DFT results

formula & symmetry & theory & result \\
\hline
BaAu11Ge & C2/m & r2SCAN meta-GGA & Ge quadrupolar coupling constant C_Q (absolute value) 47.2 MHz; highest pure quadrupole resonance frequency of germanium 7.82 MHz \\
NiBSe3 & C2/m & r2SCAN+rVV10 & B quadrupolar coupling constant C_Q (absolute value) 1.45 MHz; highest pure quadrupole resonance frequency of boron 0.724 MHz \\
SrCa3Cu & P21/m & r2SCAN meta-GGA & Cu quadrupolar coupling constant C_Q (absolute value) 14.6 MHz; highest pure quadrupole resonance frequency of copper 7.89 MHz \\
NiCr(PO4)2 & P21/m & r2SCAN+U & Cr quadrupolar coupling constant C_Q (absolute value) 21.7 MHz; highest pure quadrupole resonance frequency of chromium 11.7 MHz \\
NaZnSbSe3 & P21/m & r2SCAN+rVV10 & Zn quadrupolar coupling constant C_Q (absolute value) 2.81 MHz; highest pure quadrupole resonance frequency of zinc 0.824 MHz; EFG V_zz (Sb) -17.4 ×10²¹ V/m²; electric field gradient asymmetry η at the antimony nucleus 0.14; Sb quadrupolar coupling constant C_Q (absolute value) 228 MHz; highest pure quadrupole resonance frequency of antimony 68.1 MHz \\
La2CuN & Cmcm & r2SCAN meta-GGA & N quadrupolar coupling constant C_Q (absolute value) 0.778 MHz; highest pure quadrupole resonance frequency of nitrogen 0.585 MHz \\
RbTaOBr2Cl2 & C2 & r2SCAN+rVV10 & Ta quadrupolar coupling constant C_Q (absolute value) 3931 MHz; highest pure quadrupole resonance frequency of tantalum 841 MHz; EFG V_zz (O) -0.83 ×10²¹ V/m²; electric field gradient asymmetry η at the oxygen nucleus 0.85; O quadrupolar coupling constant C_Q (absolute value) 0.512 MHz; highest pure quadrupole resonance frequency of oxygen 0.139 MHz \\
Ba2HfZrN4 & P4mm & r2SCAN meta-GGA & Zr quadrupolar coupling constant C_Q (absolute value) 10.6 MHz; highest pure quadrupole resonance frequency of zirconium 3.19 MHz \\
Lu-123 (Ba2LuCu3O7) & - & r2SCAN meta-GGA & Lu quadrupolar coupling constant C_Q (absolute value) 290 MHz; highest pure quadrupole resonance frequency of lutetium 60.4 MHz \\
SrCoRuO5 & C2/c & r2SCAN+U & Co quadrupolar coupling constant C_Q (absolute value) 132 MHz; highest pure quadrupole resonance frequency of cobalt 27.0 MHz; EFG V_zz (Ru) -2.80 ×10²¹ V/m²; electric field gradient asymmetry η at the ruthenium nucleus 0.27; Ru quadrupolar coupling constant C_Q (absolute value) 31.2 MHz; highest pure quadrupole resonance frequency of ruthenium 9.23 MHz \\
CsCaICl2 & P4/mmm & r2SCAN+rVV10 & Ca quadrupolar coupling constant C_Q (absolute value) 2.01 MHz; highest pure quadrupole resonance frequency of calcium 0.431 MHz; EFG V_zz (I) 11.1 ×10²¹ V/m²; electric field gradient asymmetry η at the iodine nucleus 0.00; I quadrupolar coupling constant C_Q (absolute value) 185 MHz; highest pure quadrupole resonance frequency of iodine 55.5 MHz \\
MgCoSi2O6 & C2/c & r2SCAN+U & Co quadrupolar coupling constant C_Q (absolute value) 99.3 MHz; highest pure quadrupole resonance frequency of cobalt 20.2 MHz; EFG V_zz (Si) -3.75 ×10²¹ V/m²; electric field gradient asymmetry η at the silicon nucleus 0.43 \\
Ta2NbMoS8 & Pmm2 & r2SCAN+rVV10 & Mo quadrupolar coupling constant C_Q (absolute value) 3.91 MHz; highest pure quadrupole resonance frequency of molybdenum 1.17 MHz \\
CaPtGe & Pnma & r2SCAN meta-GGA & Ge quadrupolar coupling constant C_Q (absolute value) 40.8 MHz; highest pure quadrupole resonance frequency of germanium 6.80 MHz \\
Sc3Ni2CuAl3 & P-62m & r2SCAN meta-GGA & Ni quadrupolar coupling constant C_Q (absolute value) 28.7 MHz; highest pure quadrupole resonance frequency of nickel 14.3 MHz; EFG V_zz (Cu) 4.02 ×10²¹ V/m²; electric field gradient asymmetry η at the copper nucleus 0.00; Cu quadrupolar coupling constant C_Q (absolute value) 21.4 MHz; highest pure quadrupole resonance frequency of copper 10.7 MHz \\
Cs2CuHgCl6 & I4/mmm & r2SCAN+U+rVV10 & Cu quadrupolar coupling constant C_Q (absolute value) 55.9 MHz; highest pure quadrupole resonance frequency of copper 27.9 MHz \\